Calculated properties

Task: estimate the r2SCAN result for AcPb2Bi [P4/mmm].
Answer: E_form -0.55 eV/atom

Q: What does r²SCAN, quasi-harmonic to first order give for fergusonite terbium orthoniobate?
A: The mean linear thermal expansion coefficient at room temperature from r2SCAN is 9.8 ×10⁻⁶ K⁻¹, the r²SCAN mean coefficient of linear thermal expansion (CLTE) between 300 and 1000 K is 10.9 ×10⁻⁶ K⁻¹, the mode-averaged Grüneisen parameter at room temperature calculated with the r²SCAN functional is 1.67 and the r2SCAN thermal pressure coefficient at room temperature is 4.23 MPa/K.